- bare Si(100), with buckled dimers (p(2×2)), In atom (bonded to Cl, and to 2 Si of the surface) of intact adsorbed InCl3, coverage 0.85 per nm²: r²SCAN on r²SCAN+rVV10 geometries (remark: partly dissociated, with a bond stretched by over 18%; at best metastable, as a reacted form is lower) Bader charge of In (ground state) 1.02 e, Bader charge of In (with the core hole, counting its charge) 1.11 e, adsorbate's gain of Bader electrons with the core hole (which overstates the charge transfer) 0.73
- In (single atom) / free-standing pristine 1L 1H-TaS2, where it lands: rev-vdW-DF2 Bader charge of In 0.69 e, Hirshfeld moment of In 0.00 μB, net spin moment 0 μB, shortest In-S distance 2.90 Å, shortest In-Ta distance 3.75 Å
- an extra In atom in amorphous SiO2 with one OH group to six Si, charge +1, mean over cells: r²SCAN (remark: the glass is a bond-switching model) Bader charge of In (at the start of migration) 0.91 e, net spin moment (at the start of migration) 0 μB, distance from In to its nearest atom (at the start of migration) 2.57 Å, strain energy of the glass (at the start of migration) 0.39 eV
- Ge (Fd-3m), substitutional In solute on the Ge site at a coherent (111) twin boundary, charge -1: r²SCAN (VASP) Bader charge of In (on the site nearest the fault plane) 0.4 e, shortest In-Ge distance (on the site nearest the fault plane) 2.563 Å, displacement of In off its site (on the site nearest the fault plane) 0.01 Å, Bader charge of In (far from the fault) 0.4 e, shortest In-Ge distance (far from the fault) 2.559 Å, displacement of In off its site (far from the fault) 0.00 Å